Calculations on K2B4O7 [P-1, No. 2] with r2SCAN yield a calculated bandgap of 5.51 eV.
Calculations on Ni2TaSn [P6_3/mmc, No. 194] with r2SCAN yield a Ni 3d partial density of states at the Fermi level per eV per Ni atom of 0.59, a Ta 5d partial density of states at the Fermi level per eV per Ta atom of 0.84, a Sn 5s partial density of states at the Fermi level per eV per Sn atom of 0.016 and a Sn 5p partial density of states at the Fermi level per eV per Sn atom of 0.28.